Mn1 Rh2 Sc1 [P4/mmm] was studied in r²SCAN+SOC, where its density of states N(E) averaged over approximately EF ± 0.2 eV equals 0.394 states/eV per atom, its largest local magnetic moment (spin contribution) equals 3.914 μ_B and its largest orbital moment magnitude on any atom equals 0.018 μ_B.
Within BLYP, Co1 Cu2 [P-3m1] is found to have a density of states N(E) averaged over approximately EF ± 0.2 eV of 0.791 states/eV per atom, an avg. Fermi velocity vF of 4.020 10⁵ m/s, a spin polarisation near the Fermi level of -58.94 % and a largest local magnetic moment (spin contribution) of 1.621 μ_B.
Within PBEsol+SOC, Ce1 Ga1 O3 [R-3c] is found to have a density of states N(E) averaged over approximately EF ± 0.2 eV of 1.667 states/eV per atom, a largest local magnetic moment (spin contribution) of 0.904 μ_B and a largest orbital moment magnitude on any atom of 1.143 μ_B.
Within PBEsol+SOC, VCu3 [Pm-3m] is found to have a density of states N(E) averaged over approximately EF ± 0.2 eV of 0.659 states/eV per atom, a largest local magnetic moment (spin contribution) of 2.090 μ_B and a largest orbital moment magnitude on any atom of 0.012 μ_B.